Calculated properties

compound, space group, case, method, remark, result, lab value
MnFe5Co6, Immm, "neutral Fe vacancy (site 2 of 3), 24-atom cell, from the pure elements", HSE06, doubtful: it includes the strain energy of another functional's geometry, formation energy 3.97 eV, -
monoclinic BaLaAgS3(0 1 0), "P21/m, monoclinic", 4.2 Å thick film, BLYP, -, ionization potential (IP) 3.86 eV, -
monoclinic RbNaPtAs2, "C2/c, monoclinic", "neutral native arsenic interstitial, 30-atom host supercell", HSE06, -, calculated widest band gap in the vicinity of the Fermi level 0.372 eV; calculated HOMO-LUMO gap 0.000 eV, -
Mo2S2SeTe, -, "arsenic replacing sulfur (site 2 of 2) in a sheet, dopant: As, 25%", HSE06, -, calculated widest band gap in the vicinity of the Fermi level 1.214 eV; calculated HOMO-LUMO gap 0.000 eV, -
monoclinic KH3Cu2Se2O10, "C2/m, monoclinic", -, PBEsol, -, highest spin moment of any atom 0.643 Bohr magnetons, -
monoclinic Cu2InAlO4, "C2/m, monoclinic", "neutral vacant aluminum site, 32-atom host supercell", PBEsol+DMFT, -, maximum PM-phase persistent d-shell moment 0.006 Bohr magnetons; largest instantaneous d-shell magnetic moment 0.337 Bohr magnetons, -
tetragonal RbNaS, "P4/nmm, tetragonal", "potassium replacing sodium, substituted fraction x = 1/8", PBEsol, -, calculated widest band gap in the vicinity of the Fermi level 2.317 eV; calculated HOMO-LUMO gap 2.317 eV, -
trigonal Ru2Co, "P-3m1, trigonal", "palladium replacing ruthenium, substituted fraction x = 1/18", PBEsol, doubtful, total spin moment ms of the cell 7.488 Bohr magnetons, -
rhombohedral barium titanium oxide, -, "lutetium replacing titanium, substituted fraction x = 1/7", PBEsol, -, calculated widest band gap in the vicinity of the Fermi level 2.467 eV; calculated HOMO-LUMO gap 0.000 eV, undoped BaTiO3 (P4mm): band gap 3.4 eV
tetragonal CrRh2Sn, "P4/mmm, tetragonal", "ruthenium replacing rhodium, substituted fraction x = 1/16", r2SCAN, -, density of states N(E) averaged over approximately EF ± 0.4 eV 0.572 states/eV per atom; spin polarization near the Fermi level 59.23 %; total spin moment ms of the cell 29.09 Bohr magnetons; highest spin moment of any atom 3.507 Bohr magnetons, -
trigonal Ag2TeI6, "P-31m, trigonal", -, HSE06+D3, -, length of lattice vector a 7.436 angstrom; unit-cell edge length c 7.064 angstrom; ρ_calc 5.423 g/cm^3; average nearest-neighbor distance ⟨dNN⟩ 2.966 angstrom; mean interlayer d-spacing 7.064 angstrom, -
hexagonal TiPd2In(10-10), "P63/mmc, hexagonal", 11.4 Å thick film, r2SCAN, -, density of states N(E) averaged over approximately EF ± 0.2 eV 0.659 states/eV per atom, -
orthorhombic Au3In2Sb, "Cmcm, orthorhombic", -, HISS, -, calculated bandgap energy 0.00 eV, -
tetragonal VAgGa, "P4/nmm, tetragonal", "tantalum replacing vanadium, substituted fraction x = 1/8", r2SCAN, -, substitutional energy 0.48 eV, -
rhombohedral MgHfO3 (magnesium hafnate), "R-3, rhombohedral", -, SevenNet-l3i5 (machine-learned potential), without LO-TO splitting, ω_max(Γ) 636 1/cm, -
tetragonal ZnSb2(0 0 1), "P43212, tetragonal", 10.5 Å thick film, PBEsol, -, ionization potential (IP) 4.41 eV, -
monoclinic TiAl5(0 1 0), "C2/m, monoclinic", 4.3 Å thick film, r2SCAN, -, average nearest-neighbor distance ⟨dNN⟩ 2.691 angstrom; separation of the film's two opposite outermost atomic planes 2.657 angstrom; separation of the closest pair of atoms 2.654 angstrom, -
orthorhombic Ca2SnO4 (dicalcium stannate), "Pbam, orthorhombic", "gold replacing tin, substituted fraction x = 1/4", r2SCANh, doubtful, calculated widest band gap in the vicinity of the Fermi level 1.434 eV, undoped Ca2SnO4 (Pbam): band gap 5.05 eV
RuB (ruthenium monoboride), -, "(11-20)-cut slab, approx. thickness 7 Å, Os instead of the outermost Ru", PBEsol, -, density of states N(E) averaged over approximately EF ± 0.2 eV 0.616 states/eV per atom, -
NaCaCoH6, F-43m, "(110) surface, 4.9 Å film", TASK, -, ionization potential (IP) 4.51 eV, -
monoclinic Ag5F6, "C2/m, monoclinic", "neutral vacant silver site (site 2 of 3), 33-atom host supercell", r2SCAN, -, density of states N(E) averaged over approximately EF ± 0.4 eV 0.457 states/eV per atom, -
chalcopyrite copper gallium ditelluride, -, -, sX-LDA, -, calculated widest band gap in the vicinity of the Fermi level 1.429 eV; calculated HOMO-LUMO gap 1.429 eV, "band gap 1.2 eV (chalcopyrite, 300 K)"
orthorhombic Pb3SnSe4, "Cmmm, orthorhombic", "bismuth replacing lead (site 2 of 2), dopant: Bi, 8.33%", HSE06, -, calculated HOMO-LUMO gap 0.000 eV, -
orthorhombic BeHgS2(1 0 0), "Pna21, orthorhombic", 9.6 Å thick film, r2SCAN, -, surface energy per unit area 0.35 J/m2, -
tetragonal Mg4La3(1 0 1), "I4/mmm, tetragonal", 10.3 Å thick film, r2SCAN-L, -, density of states N(E) averaged over approximately EF ± 0.2 eV 1.130 states/eV per atom, -
hexagonal Ni2Ge (dinickel germanide), "P63/mmc, hexagonal", "gold replacing nickel (14-fold site), substituted fraction x = 1/24", r2SCAN, -, substitutional energy 1.16 eV, -
Sc2InAlN4, Cmmm, "Ca substituting for Sc, 1 in 8", HSE06, -, substitutional energy 4.64 eV, -
trigonal BiSb2Te3, "P-3m1, trigonal", "sulfur replacing tellurium (next to 3 Sb), substituted fraction x = 1/24", PBEsol0, doubtful, calculated widest band gap in the vicinity of the Fermi level 0.489 eV; calculated HOMO-LUMO gap 0.489 eV, -
orthorhombic ordered ZnS0.6Se0.4(1 0 0), "Imm2, orthorhombic", 5.8 Å thick film, r2SCAN, -, ionization potential (IP) 6.11 eV, -
rhombohedral CrZrCN(11-20), "R3m, rhombohedral", 6.3 Å thick film, LDA, not the ground state, calculated bandgap energy 0.00 eV, -
monoclinic ordered Sn0.5Ge0.5Te, "C2, monoclinic", "neutral germanium-on-tin antisite defect (site 3 of 3), relative to the pure elements, supercell of 36 atoms", vdW-DF-C09, doubtful: it includes the strain energy of another functional's geometry, formation energy 0.50 eV, -
SC16 gallium(III) arsenide, -, "tin replacing gallium, substituted fraction x = 1/32", r2SCAN+SOC, doubtful: it includes the strain energy of another functional's geometry, substitutional energy 0.94 eV, -